C49-TiSi2 by PBEsol -> energy of formation -0.67 eV/atom; vs observed: TiSi2 (Fddd): formation enthalpy = -42.9 kcal/mol (298 K)
Al3PAs2 (I-4m2) by PBEsol -> energy of formation -0.47 eV/atom
Ti2S3Te (P3m1) by HSE06+D3(BJ) -> energy of formation -1.40 eV/atom
Zr3Se4Te2 (P3m1) by r²SCAN+D3(BJ) -> energy of formation -1.40 eV/atom
ZnAl4As4Se (R3m) by LAK (remark: doubtful: it includes the strain energy of another functional's geometry) -> energy of formation -0.64 eV/atom
Cu2MnSiSe4 (I-42m) by r2SCAN -> energy of formation -0.52 eV/atom
Al2GaB6 (R-3m) by RPA@r²SCAN -> energy of formation 0.10 eV/atom
Sr4TeSe3 (P4/mmm) by r2SCAN -> energy of formation -2.27 eV/atom
Na2Be2PAs (P-6m2) by PBEsol -> energy of formation -0.41 eV/atom
Ge2SeS (Cm) by mBEEF (remark: doubtful: it includes the strain energy of another functional's geometry) -> energy of formation -0.19 eV/atom
In5GaAs3Bi3 (P3m1) by BEEF-vdW (remark: doubtful: it includes the strain energy of another functional's geometry) -> energy of formation -0.03 eV/atom
BaCaZnAu2 (I-4m2) by PBEsol -> energy of formation -0.55 eV/atom
Cu2InAlSe4 (I-4) by PBEsol+D3 -> energy of formation -0.50 eV/atom
CdFe2SiP (I4mm) by r²SCAN+rVV10 -> energy of formation -0.04 eV/atom
AgHSe (Aem2) by RPA@r²SCAN -> energy of formation -0.03 eV/atom
ZrTaNb4N6 (P-6m2) by HSE06 -> energy of formation -1.33 eV/atom